Simulation summary

formula; case; theory; remark; result
clean Cu(111) surface; "surface Cu atom (bonded to 9 Cu, and to Si of the adsorbate; 0.1 Å below the adsorbate-free surface's top heavy atom; one of 2 alike) beside the adsorbed product of the step SiH2* → SiH* + H* (earlier: SiH4 dissociates at its bond to H, then the fragment gives H to the face), coverage = 1.14/nm2"; r2SCAN on r2SCAN+rVV10 geometries; the product may have lower forms; "atoms-in-molecules (AIM) charge on Cu in the ground state -0.19 e; final-state partial charge on Cu from Bader analysis, including the charge of the core hole 0.36 e"
clean Cu2O(111); "surface Cu atom (bonded to O, and to F of the adsorbate; 1.1 Å below the adsorbate-free surface's top heavy atom; one of 4 alike) beside reacted NF3 (split into NO (with O from the slab, with no bond to the surface) and 3 × F (on Cu)), coverage = 0.81/nm2"; r2SCAN on r2SCAN+rVV10 geometries; "another termination may be more stable; the surface is metastable, as it has a lower form; includes a rearrangement of the slab; other products may be lower; less sure, as electrons probably drifted into a level that the hole pulls down"; final-state partial charge on Cu from Bader analysis, including the charge of the core hole 1.01 e